Calculations on the CN adlayer on the Si-terminated ZrSi2(021) surface (c < a < b) (slab area 0.92 × 10⁻¹⁴ cm² per cell) with RPBE//rev-vdW-DF2 (remark: not checked against measurements; the surface itself rearranges; lies above a mixture of thinner and denser layers in rev-vdW-DF2) yield an integral formation energy per adsorbate at 7.6 nm⁻² coverage, vs. CH4(g), NH3(g) and H2(g) of 2.94 eV and an integral formation energy per adsorbate at 9.8 nm⁻² coverage, vs. CH4(g), NH3(g) and H2(g) of 3.04 eV. Calculations on a Ga atom (bonded to 4 O at 1.83 to 1.85 Å) in reduced-density amorphous InGaZnO4 (ρ = 5.24 g cm⁻³) (undefected host, quenched structure no. 6) with r²SCAN (remark: such values missed their lab check; a learned potential made the glass) yield a gallium-71 quadrupolar coupling C_Q of -14.2 MHz and a quadrupole asymmetry parameter η of 0.89.